DFT results

Formula; Case; Method; Remark; Result
N_O near the Al₂O₃/GaN(0001) interface; 1.1 Å inside the amorphous Al₂O₃ from interface 1, where it meets the Ga face (0001) of GaN, site with bonds to 2 Al and 1 Ga; hybrid DFT (HSE06); "one site in one model; includes a wider rearrangement of the stack; its depth differs with its charge; this method missed its lab check"; "effective U for charge state +1 -1.46 eV; effective U for charge state 0 2.14 eV"
O vacancy in the vicinity of the a-HfO₂/a-La₂O₃ interface; 4.5 Å deep in the a-La₂O₃ layer measured from interface 2, bonded to 4 La; hybrid DFT (HSE06); "one site in one model; not converged with the cell's size; a lower structure may be missing; this method missed its lab check"; effective U for charge state +1 0.86 eV
Zn on Al's site near the interface of amorphous Al2O3 on amorphous InGaZn4O7; 0.9 Å into the amorphous Al2O3 from interface 2, at a site bonded to 5 O; hybrid DFT (HSE06); "one site in one model; involves a charge at which the stack's own anions bond to each other; not converged with the cell's size; this method missed its lab check"; effective U for charge state 0 0.20 eV
Si vacancy near the interface of a ZrO₂/SiO₂ stack on Si(001); 1.7 Å into the silicon beneath its SiO₂-covered top (001) surface (interface 1), position bonded to 4 Si; HISS; "one site in one model; a nearby site is lower; a lower state of another sort isn't counted; includes a wider rearrangement of the stack; not converged with the cell's size; the same calculation in HSE06 missed its lab check"; effective U for charge state -1 0.69 eV
N on Si's site near the interface of pseudomorphic Si0.75Ge0.25 on Si(001); 7.2 Å into Si from interface 1, 4-fold Si-coordinated site; hybrid DFT (HSE06); "one site in one model; this method missed its lab check"; effective U for charge state 0 0.44 eV
V_N defect in the interface region of Si₄O₅N₂ on Si(001); 1.7 Å deep in the a-Si₄O₅N₂ layer measured from interface 1, bonded to 3 Si; HISS; "one site in one model; the carrier is trapped on other atoms nearby; its rebonding leaves an atom further out short of a bond; not converged with the cell's size; the same calculation in HSE06 missed its lab check"; effective U for charge state 0 0.20 eV
near-interfacial C_i defect in the SiO₂-on-4H-SiC(11̄00) structure; d = 0.6 Å from interface 2 (a-SiO₂ side), C_1O_1 neighbour shell at q = +2, C_1Si_2 at q = -2; hybrid DFT (HSE06); "one site in one model; this method missed its lab check"; "effective U for charge state +1 1.18 eV; effective U for charge state 0 1.36 eV"
Al₂O₃/4H-SiC(0001) interface with one nearby Si atom replaced by C; within the 4H-SiC layer, 0.6 Å from its C-polar (0001̄) face adjoining Al₂O₃ at interface 2, site bonded to 4 C; DFT (r2SCAN); "one site in one model; includes a wider rearrangement of the stack; not converged with the cell's size; the same calculation in HSE06 missed its lab check"; effective U for charge state -1 1.86 eV
an As vacancy near the interface of pseudomorphic Al0.25Ga0.75As on GaAs(001); 5.0 Å into the Al0.25Ga0.75As from interface 1, at a site bonded to 1 Al + 3 Ga; HISS; "one site in one model; includes a wider rearrangement of the stack; the same calculation in HSE06 missed its lab check"; "effective U for charge state +1 1.02 eV; effective U for charge state 0 -0.04 eV"
O_i near the SiO₂/Si₀.₇₅Ge₀.₂₅(110) interface, Si₀.₇₅Ge₀.₂₅ strained to Si; 3.3 Å inside a-SiO₂ from interface 1, Si coordination number 2 (q = 0) and 2 (q = -2); TASK; "one site in one model; its rebonding leaves an atom further out short of a bond; not converged with the cell's size; the same calculation in HSE06 missed its lab check"; effective U for charge state -1 0.63 eV
substitutional zinc (Zn_Hf) near the interface in an amorphous HfO₂-on-In₃GaZn₂O₈ stack, both layers amorphous; 0.9 Å deep in the a-HfO₂ layer measured from interface 2, bonded to 8 O; TASK; "one site in one model; includes a wider rearrangement of the stack; involves a charge at which the stack's own anions bond to each other; not converged with the cell's size; the same calculation in HSE06 missed its lab check"; effective U for charge state +1 0.08 eV
O vacancy in the vicinity of the a-Al₂O₃/a-ZrO₂ interface; 4.1 Å deep in the a-Al₂O₃ layer measured from interface 1, bonded to 3 Al; DFT (r2SCAN); "one site in one model; a nearby site is lower; a lower state of another sort isn't counted; includes a wider rearrangement of the stack; not converged with the cell's size; a lower structure may be missing; the same calculation in HSE06 missed its lab check"; effective U for charge state +1 0.35 eV
H interstitial near the amorphous Al₂O₃/amorphous Si₃N₄ interface; site in a-Si₃N₄ at 2.3 Å from interface no. 2, bound to 1 N in the +1 state and to 1 Al plus 1 Si in the -1 state; HISS; "one site in one model; the H stays a proton, with its electrons on the stack's own atoms; its depth differs with its charge; the same calculation in HSE06 missed its lab check"; effective U for charge state 0 -3.78 eV
As vacancy near the pseudomorphic In₀.₅Ga₀.₅P/GaAs(001) interface; 2.1-Å depth into GaAs relative to interface 1, bonded to 4 Ga atoms; DFT (r2SCAN); "one site in one model; includes a wider rearrangement of the stack; the same calculation in HSE06 missed its lab check"; effective U for charge state -1 0.37 eV
an O vacancy near the interface of SiO2 on Si3N4 (model 2); 4.2 Å into the amorphous SiO2 from interface 1, at a site bonded to 2 Si; HISS; "one site in one model; the same calculation in HSE06 missed its lab check"; effective U for charge state +1 -3.44 eV
interstitial O near the interface of amorphous Al2O3 on β-Ga2O3(-201); 0.7 Å into the β-Ga2O3 from interface 1, bonded to 3 Ga at charge +1, bonded to 3 Ga at charge -2; HISS; "one site in one model; the defect moves or rebonds away from this site; its depth differs with its charge; the same calculation in HSE06 missed its lab check"; effective U for charge state 0 3.00 eV